Calculated properties

hybrid DFT (HSE06) predicts that an O vacancy near the interface of SiO2 on the polar faces of 4H-SiC (model 3) (5.3 Å into the amorphous SiO2 from interface 1, the Si face, (0001), of 4H-SiC against SiO2, at a site bonded to 2 Si) (remark: one site in one model; one charge is only metastable; this method missed its lab check) has a position of the +1/0 charge transition level relative to the valence-band maximum of 4H-SiC of -0.04 eV, an E$_C$ − E(+1/0) for 4H-SiC of 3.17 eV, a Fermi level above the amorphous SiO$_2$ VBM at which charge states +1 and 0 have equal formation energy of 2.64 eV and a CTL (+1/0) depth below the a-SiO$_2$ CBM of 4.84 eV.
DFT (r2SCAN) predicts that interstitially incorporated O close to where the Al$_2$O$_3$ film meets the 4H-SiC(0001) substrate (5.0 Å deep on the 4H-SiC side of interface 2, C-face 4H-SiC(000$\bar{1}$)/Al$_2$O$_3$, 1 C + 2 Si bonds at q = +2, 3 Si bonds at q = -2) (remark: one site in one model; one charge is only metastable; involves a charge that breaks a bond of the interface's own; the same calculation in HSE06 missed its lab check) has a position of the -1/-2 charge transition level relative to the valence-band maximum of 4H-SiC of 2.61 eV.